RPBE run on Fe2Co2Al (01-15) surface (space group R-3m, No. 166) finished: ΔE_H (RPBE) = -0.53 eV, DFT-RPBE CH3 adsorption energy = 0.60 eV, RPBE-calculated ΔE_ads(H) − ΔE_ads(CH3) = -1.14 eV
r²SCAN+rVV10 run on Ag2GeTeSe2 (100) surface (space group Imm2, No. 44) finished: surface energy γ = 0.4 J m-2
r²SCAN run on LaRuGa2 (space group Pnma, No. 62), neutral V_Ga center finished: change in total cell magnetization due to one vacancy = 0.00 Bohr magnetons
DD-r²SCANH with spin-orbit coupling run on Cu2ZnSiTe4 (space group I-4) finished: calculated band gap = 1.0 eV; vs experimental value: Cu2ZnSiTe4 (stannite, I-42m): band gap = 1.47 eV (300 K, direct)
GGA-PBEsol run on Ca3Ir4Ge4 (space group I-43m) finished: total magnetic moment per atom = 0.0 μB/atom
r²SCAN+rVV10 run on Y2Ni12Ge7 (space group P-6, No. 174), ISPIN = 1 finished: density ρ = 8.24 g cm⁻³, E_coh per atom = 5.07 eV/atom, N(E_F) = 0.437 per eV per atom
r²SCAN+rVV10 run on AgGa5O8 (space group F-43m, No. 216) finished: atomic volume = 11 Å^3/atom
r²SCAN run on Ca16RuSi7O32 (space group P1), (121) surface (remark: may be polar) finished: surface energy γ = 1.1 J m-2